DFT results

PBE gives tetragonal Co$_{3}$Mn$_{2}$Ni$_{3}$ (space group P4mm, #99) a volumetric mass density of 8.610 g cm⁻³, a mean NN distance of 2.494 angstrom, a cell parameter a of 3.549 angstrom, a c-axis lattice parameter of 7.086 angstrom and a ⟨d⟩ from the Mn site to its 12 NNs of 2.508 angstrom.
PBEsol predicts that monoclinic Ag$_{3}$Co$_{2}$Ru (space group P2/m, #10) has a volumetric mass density of 10.60 g cm⁻³, a mean NN distance of 2.594 angstrom, a cell parameter a of 4.800 angstrom, a cell parameter along the b axis of 2.679 angstrom, a c-axis lattice parameter of 6.619 angstrom and a β (conventional cell) of 93.47 degrees.
PBE predicts that orthorhombic CO$_{6}$Si$_{2}$ (space group C222, #21) has a volumetric mass density of 2.541 g cm⁻³, a mean NN distance of 1.493 angstrom, a cell parameter a of 4.937 angstrom, a cell parameter along the b axis of 8.202 angstrom, a c-axis lattice parameter of 5.298 angstrom and a ⟨d⟩ from the C site to its 4 NNs of 1.385 angstrom.
PBE gives cubic Co$_{2}$CuTe$_{4}$ (space group Fd$\bar{3}$m, #227) a volumetric mass density of 7.368 g cm⁻³, a mean NN distance of 2.561 angstrom, a cell parameter a of 10.77 angstrom and a ⟨d⟩ from the Te site to its 4 NNs of 2.563 angstrom.
PBEsol predicts that tetragonal FeLu$_{2}$RuSi$_{2}$ (space group P$\bar{4}$m2, #115) has a volumetric mass density of 9.115 g cm⁻³, a mean NN distance of 2.524 angstrom, a cell parameter a of 4.047 angstrom, a c-axis lattice parameter of 6.263 angstrom and a ⟨d⟩ from the Lu site to its 10 NNs of 2.946 angstrom.
PBEsol predicts that Pb6PAs3 (space group R-3m) has a volumetric mass density of 7.732 g cm⁻³, a mean NN distance of 2.928 angstrom, a cell parameter a of 9.599 angstrom, a c-axis lattice parameter of 12.10 angstrom and a ⟨d⟩ from the Pb site to its 4 NNs of 2.969 angstrom.
PBE predicts that Sb3Ga4As7 (space group R3m) (remark: doubtful: the cells may differ in a second way, such as a distortion that only some of them made, so their differences needn't come from the stated change) has a volumetric mass density of 5.472 g cm⁻³, a mean NN distance of 2.562 angstrom, a cell parameter a of 4.096 angstrom, a c-axis lattice parameter of 73.23 angstrom and a ⟨d⟩ from the Sb site to its 4 NNs of 2.875 angstrom.
PBEsol gives HfSi3O8 (space group C222) a volumetric mass density of 5.471 g cm⁻³, a mean NN distance of 1.805 angstrom, a cell parameter a of 5.113 angstrom, a cell parameter along the b axis of 9.018 angstrom, a c-axis lattice parameter of 5.144 angstrom and a ⟨d⟩ from the Si site to its 6 NNs of 1.814 angstrom.